## Cr6IrRh (Pm-3), +2% biaxial strain parallel to (001)
DFT-PBEsol results
density of states N(E) averaged over approximately EF ± 0.2 eV: 1.572 states/eV per atom
strain energy per atom: 14.85 meV/atom
mean in-plane stress σ∥ (positive = tensile): 9.698 GPa

## In12Mn (Im-3), under 3 GPa
DFT-PBEsol results
net magnetization: 0.2 μB per atom

## Ta4W3Ru (C2/m)
MACE-MPA-0 (machine-learned potential) results
bulk elastic modulus: 293 GPa

## CoPt3 (Cmmm)
HISS results
density of states N(E) averaged over approximately EF ± 0.2 eV: 0.355 states/eV per atom
spin polarization P close to the Fermi level: -14.01 %
maximum local spin moment: 2.451 μ_B
measured: CoPt3 (L1_2 ordered, Pm-3m): ordered moment = 1.64 μB (for Co, bulk, chemically ordered, polarized neutron scattering)

## Au3BrI2 (Imm2)
HSEsol results
calculated band gap: 1.0 eV

## Fe3IrPd2Rh2 (Fmmm)
DFT-PBEsol results
net magnetization: 1.3 μB per atom

## O12Sc6Te (R-3), under 4 GPa
DFT-HSE06 results
threshold energy for strong absorption (10 per micrometer): 6.628 eV
589 nm reflectivity: 10.48 %
index of refraction at 589 nm: 1.958
optical constant k at λ = 589 nm: 0.000
index of refraction at 193 nm: 2.464
optical constant k at λ = 193 nm: 0.111

## S2VZr (Pmma)
DFT-PBEsol results
E_form: -1.3 eV per atom

## infinite-layer NiO2Y
DFT-HSE06 results
remark: doubtful
bulk elastic modulus: 164 GPa

## CrCu2 (Pnma)
MACE-MPA-0 (machine-learned potential) results
remark: not the ground state
mean atomic volume: 13 A^3/atom

## Ga3La2Ni4Zn (P-4m2), uniaxially strained by +1.2% along [110]
DFT-PBEsol results
mean atomic volume: 17 A^3/atom

## GaNTi2 (R-3m)
DFT (LDA) results
E_form: -1.6 eV per atom

## KCNS (Pbcm)
DFT (LDA) results
conduction-band effective mass: 0.79 m_0

## MoO6Sn2 (P42/mnm)
DFT (LDA) results
net magnetization: 0.1 μB per atom

## C8H10BrNO (P-1)
DFT (LDA) results
remark: doubtful
directional harmonic mean hole mass ⟨1/mh*⟩⁻¹: 5.832 m_0

## As4Ga4In3Sb3 (R3m)
PET-MAD-S 1.6 (machine-learned potential) results
mean atomic volume: 28 A^3/atom

## AlGaPSb (P3m1)
DFT (LDA) results
lowest optical phonon frequency at Γ (imaginary shown as negative): 53.91 1/cm

## ZrCo6Ge4Si2 (P-6m2)
PET-OMat-S (machine-learned potential) results
bulk elastic modulus: 178 GPa

## Ba2Mg4GaSn3 (P-4m2), +1.5% uniaxial strain along [001], other dimensions held
DFT-r2SCAN results
density of states N(E) averaged over approximately EF ± 0.2 eV: 0.349 states/eV per atom
strain energy per atom: 1.187 meV/atom
uniaxial tensile stress (negative in compression): 1.088 GPa

## TiRuAl2 (F-43m), +1.5% biaxial strain in the (111) plane
vdW-DF-C09 results
conduction-band effective mass: 0.40 m_0

## AlGa3NP3 (R3m)
DFT-PBEsol results
mean atomic volume: 18 A^3/atom

## RbLiAg2Se2 (C2/m)
evGW0@r2SCAN results
calculated Eg^dir: 3.969 eV

## GaIn6N2Sb5 (R3m)
MACE-MPA-0 (machine-learned potential) results
lowest optical phonon frequency at Γ (imaginary shown as negative): -172.6 1/cm

## Hg4Se5Sn (R-3m)
DFT-HSE06 results
calculated band gap: 0.0 eV